DFT results

At the r2SCAN with semicore states level, an O atom (bonded to 1 In and 2 Ga at 1.83 to 2.10 Å) in indium gallium oxide (amorphous, 1 In per 1 Ga) (pristine structure from quench run 7) (remark: such values missed their lab check; a learned potential made the glass) shows a ¹⁷O NMR quadrupolar coupling parameter C_Q of 5.12 MHz.

According to LAK on r2SCAN geometries, an O atom (bonded to 3 In and 1 Zn; 3.26 Å from the defect) at an O vacancy (charge 0; the missing O was bonded to 3 In and 1 Zn; nearest metals Zn at 1.6 Å, In at 2.1 Å, In at 2.3 Å, In at 2.8 Å and In at 2.9 Å) in amorphous In-Ga-Zn-O (In:Ga:Zn = 5:1:6) (remark: such values missed their lab check; a learned potential made the glass) has a ¹⁷O NMR quadrupolar coupling parameter C_Q of -1.72 MHz.

According to LAK on r2SCAN geometries, an O atom (bonded to 2 Ga and 2 Zn; 3.02 Å from the defect) at an O vacancy (charge 0; the missing O was bonded to 3 Ga; nearest metals Ga at 1.5 Å, Ga at 1.8 Å, Ga at 2.4 Å, Zn at 3.2 Å and Ga at 3.5 Å) in gallium zinc oxide (amorphous, 5 Ga per 1 Zn) (remark: such values missed their lab check; a learned potential made the glass) has a ¹⁷O NMR quadrupolar coupling parameter C_Q of -3.80 MHz.

At the HSE06 on r2SCAN geometries level, an O atom (bonded to 1 In and 2 Ga; 2.39 Å from the defect) at an O vacancy with one H 3.0 Å away (charge -1; as H on metal; the missing O was bonded to 1 In, 1 Ga and 1 Zn; the metals nearest to the vacant site are Zn at 1.6 Å, In at 2.0 Å, Ga at 2.5 Å, Zn at 3.1 Å and Zn at 3.5 Å) in amorphous phase of InGaZnO4 (270 K/ps quench) (remark: such values missed their lab check; a learned potential made the glass; it may ionize in a larger cell; metals trap two of the electrons, and in HSE06 such forms are almost never as stable as charge +1; includes a lasting rearrangement of the glass) shows a ¹⁷O NMR quadrupolar coupling parameter C_Q of 6.19 MHz.

At the LAK on r2SCAN geometries level, an O atom (bonded to 1 In and 2 Ga; 3.54 Å from the defect) at an O vacancy with one H 2.4 Å away (charge -1; as H on metal; the missing O was bonded to 1 In, 1 Ga and 2 Zn; the metals nearest to the vacant site are In at 1.7 Å, In at 1.9 Å, Ga at 2.5 Å, In at 2.5 Å and In at 3.4 Å) in amorphous In-Ga-Zn-O (In:Ga:Zn = 3:2:1) (remark: such values missed their lab check; a learned potential made the glass; it may ionize in a larger cell; metals trap two of the electrons, and in HSE06 such forms are almost never as stable as charge +1) shows a ¹⁷O NMR quadrupolar coupling parameter C_Q of 5.25 MHz.

According to LAK on r2SCAN geometries, an O atom (bonded to 4 In; 2.78 Å from the defect) at an O vacancy holding one H (charge +1; as H on metal; the missing O was bonded to 4 In; nearest metals In at 2.1 Å, In at 2.3 Å, In at 2.5 Å, In at 2.6 Å and Ga at 3.3 Å) in amorphous In-Ga-Zn-O (In:Ga:Zn = 4:1:1) (remark: such values missed their lab check; a learned potential made the glass) has a ¹⁷O NMR quadrupolar coupling parameter C_Q of 1.86 MHz.

At the LAK on r2SCAN geometries level, an O atom (bonded to 2 In and 2 Zn; 3.17 Å from the defect) at interstitial H (charge -1; as H on metal; nearest metals Zn at 1.6 Å, In at 2.0 Å, In at 2.7 Å, Zn at 2.7 Å and Zn at 2.8 Å) in amorphous In-Zn oxide (In:Zn = 1:1) (remark: such values missed their lab check; a learned potential made the glass; usually not the lowest form at this charge; includes a lasting rearrangement of the glass) shows a ¹⁷O NMR quadrupolar coupling parameter C_Q of -2.14 MHz.

At the HSE06 on r2SCAN geometries level, an O atom (bonded to 1 In and 2 Ga; 2.57 Å from the defect) at an O vacancy holding one H (charge -1; as H on metal; the missing O was bonded to 2 In and 2 Ga; nearest metals In at 1.6 Å, In at 2.0 Å, Ga at 2.2 Å, Ga at 3.0 Å and Ga at 3.3 Å) in indium gallium oxide (amorphous, 2 In per 1 Ga) (remark: such values missed their lab check; a learned potential made the glass; it may ionize in a larger cell; metals trap two of the electrons, and in HSE06 such forms are almost never as stable as charge +1; includes a lasting rearrangement of the glass) shows a ¹⁷O NMR quadrupolar coupling parameter C_Q of -4.98 MHz.

At the LAK on r2SCAN geometries level, an O atom (bonded to 2 Ga and 1 Zn; 3.82 Å from the defect) at an O vacancy holding one H (charge -1; as H on metal; the missing O was bonded to 3 Ga; nearest metals Ga at 1.7 Å, Ga at 1.8 Å, Ga at 2.2 Å, Zn at 2.9 Å and Ga at 3.1 Å) in gallium zinc oxide (amorphous, 2 Ga per 1 Zn) (remark: such values missed their lab check; a learned potential made the glass; metals trap two of the electrons) shows a ¹⁷O NMR quadrupolar coupling parameter C_Q of 4.97 MHz.

According to r2SCAN with semicore states, an O atom (bonded to 3 In and 1 Ga at 1.87 to 2.56 Å) in amorphous In-Ga-Zn oxide (In:Ga:Zn = 10:1:1) (defect-free, quenched sample 6) (remark: such values missed their lab check; a learned potential made the glass) has a ¹⁷O NMR quadrupolar coupling parameter C_Q of 3.39 MHz.

At the LAK on r2SCAN geometries level, an O atom (bonded to 1 Ga and 2 Zn; 3.21 Å from the defect) at an O vacancy holding one H (charge +1; as H on metal; the missing O was bonded to 2 Ga and 1 Zn; nearest metals Ga at 1.8 Å, Zn at 2.2 Å, Ga at 2.9 Å, Zn at 3.1 Å and Zn at 3.2 Å) in amorphous In-Ga-Zn-O (In:Ga:Zn = 1:1:2) (remark: such values missed their lab check; a learned potential made the glass; includes a lasting rearrangement of the glass) shows a ¹⁷O NMR quadrupolar coupling parameter C_Q of 4.07 MHz.

At the r2SCAN level, an O atom (bonded to 2 Ga and 1 Zn; 2.87 Å from the defect) at an O vacancy holding two H (charge 0; as two H on metals; the missing O was bonded to 2 Ga and 1 Zn; nearest metals Ga at 1.7 Å, Ga at 2.9 Å, Ga at 3.1 Å, Zn at 3.6 Å and Ga at 3.7 Å) in gallium zinc oxide (amorphous, 1 Ga per 1 Zn) (remark: such values missed their lab check; a learned potential made the glass; includes a lasting rearrangement of the glass; the sign means little, as η is near 1) shows a ¹⁷O NMR quadrupolar coupling parameter C_Q of 4.06 MHz and a quadrupolar asymmetry of 0.93.

According to LAK on r2SCAN geometries, an O atom (bonded to 2 In and 2 Zn at 1.99 to 2.22 Å) in indium zinc oxide (amorphous, 2 In per 1 Zn) (pristine structure from quench run 4) (remark: such values missed their lab check; a learned potential made the glass) has a ¹⁷O NMR quadrupolar coupling parameter C_Q of 1.88 MHz.

At the LAK on r2SCAN geometries level, an O atom (bonded to 3 In and 1 Ga; 3.99 Å from the defect) at an O vacancy holding two H (charge 0; as two H on metals; the missing O was bonded to 3 Ga; nearest metals Ga at 1.9 Å, Ga at 2.3 Å, Ga at 2.4 Å, Ga at 2.9 Å and Ga at 3.0 Å) in amorphous In-Ga oxide (In:Ga = 1:2) (remark: such values missed their lab check; a learned potential made the glass) shows a ¹⁷O NMR quadrupolar coupling parameter C_Q of 4.20 MHz.

At the LAK on r2SCAN geometries level, an O atom (bonded to 1 In, 1 Ga and 1 Zn; 2.32 Å from the defect) at interstitial H (charge -1; as H on metal; nearest metals Zn at 1.7 Å, Zn at 1.7 Å, Ga at 2.9 Å, Zn at 3.1 Å and Ga at 3.4 Å) in amorphous In-Ga-Zn oxide (In:Ga:Zn = 1:3:6) (remark: such values missed their lab check; a learned potential made the glass; usually not the lowest form at this charge) shows a ¹⁷O NMR quadrupolar coupling parameter C_Q of 5.36 MHz.

According to HSE06 on r2SCAN geometries, an O atom (bonded to 4 In; 2.10 Å from the defect) at an O vacancy (charge +2; the missing O was bonded to 4 In; nearest metals In at 2.3 Å, In at 2.7 Å, In at 2.7 Å, In at 2.8 Å and In at 3.4 Å) in indium zinc oxide (amorphous, 5 In per 1 Zn) (remark: such values missed their lab check; a learned potential made the glass) has a ¹⁷O NMR quadrupolar coupling parameter C_Q of 2.73 MHz.